First-principles data

crystal & theory & remark & adsorption energy relative to the free atom (negative = bound) [eV] \\
\hline
single Ru adatom on one pseudomorphic layer of Al grown on Cu(111) & r²SCAN+rVV10 & this method missed its lab check on metal adatoms; the adatom is metastable, as it's lower once it enters or rearranges the surface; the adatom is partly embedded, or the surface buckles under it; the added element's arrangement is assumed & -5.787 \\